DFT results

[rev-vdW-DF2] SiH2Cl2 adsorbed on Ni-terminated δ-Ni2Si(100) (axes b < a < c): shortest Si-Ni distance (adsorbate Si, surface Ni) = 2.31 Å, shortest H-Ni distance (adsorbate H, surface Ni) = 1.52 Å, length of the Cl–Si bond in the adsorbed state = 2.08 Å, length of the Si–H bond in the adsorbed state = 1.79 Å